{"compound": "wz-GaN with a cation-site Y concentration of 33.3%", "system": "stress-free, one quasi-random Ga32Y16N48 cell", "method": "GGA-PBEsol", "remark": "the same calculation in r2SCAN+rVV10 missed its lab check", "electronic dielectric constant in the basal plane": 6.57, "electronic contribution-only relative permittivity ε_∞,33, 3 ∥ c": 6.65}